Calculated properties

Compound & Symmetry & Theory & Volume-normalized absorption cross section of a small nanosphere in water (400–700 nm) [μm²/μm³] & Volume-normalized absorption cross section of a small nanosphere in water (700–1350 nm) [μm²/μm³] \\
\hline
BaCuP & #194 & r2SCAN meta-GGA & 12 & 1.4 \\
Li$_2$AuSn$_2$ & #141 & r2SCAN meta-GGA & 16 & 10 \\